DFT results

crystal  case  functional  remark  onset of the O K-edge absorption (where the cross-section reaches 0.25 Mb) [eV]  centroid of the O K-edge absorption (over 528 to 548 eV) [eV]  peak energy of the O K-edge absorption (the only peak) [eV]
amorphous InGaZnO$_4$ (a-InGaZnO$_4$)  O atom (of a hydroxyl; neighbours Zn at 1.96 Å (which has 4 O), Zn at 2.14 Å (5 O), Ga at 2.30 Å (6 O); H at 0.983 Å; 0.98 Å from the defect) at interstitial H (charge +1; as a hydroxyl; nearest metals Ga at 2.5 Å, Zn at 2.5 Å, Zn at 2.7 Å, Ga at 2.8 Å and Ga at 3.0 Å), broadening width 1 eV, energies corrected to reproduce the experimental peak in ZnO  r2SCAN with a full core hole  such values missed their lab check; a learned potential made the glass; includes a lasting rearrangement of the glass  533.65  539.47  538.8